First-principles data

Q: What does r2SCAN meta-GGA give for Re impurity at the Σ9 (221)[1-10] symmetric tilt grain boundary in body-centered cubic Mo (A = 0.89 nm² per solute) (remark: only its sign was checked against measurements)?
A: The solute-induced change in the work of separation per solute atom in the Rice-Wang model, lowest-energy site on either fracture surface (negative = embrittling) is 0.32 eV and the segregation-induced change in ideal work of fracture per unit area, solute at its most stable site on either fracture surface is 0.06 J m⁻².